DFT results

[HSE06 hybrid DFT] In2GaP2Sb in I-4m2, (100) surface, 6.3 Å film: calculated band gap = 0.35 eV
[DFT (PBEsol)] Ta₂W₄Ga₇B in C2, #5: calculated band gap = 0.00 eV
[DFT (PBEsol)] Cs₂GaH₄F in P4/mmm, #123: calculated band gap = 0.89 eV
[HSE06 hybrid DFT] Ta2W5 in C2/m: calculated band gap = 0.00 eV
[HISS] InAl₂As₃ in Pmn2₁, #31: calculated band gap = 1.94 eV
[vdW-DF-C09] Pt3Ni2Al3 in P4mm: calculated band gap = 0.00 eV
[HSE06 hybrid DFT] RaFAt in P4/nmm, #129: calculated band gap = 4.02 eV
[DFT (PBEsol)] W₄Mo₃(110) surface in C2/m, #12, slab thickness = 13.0 Å: calculated band gap = 0.00 eV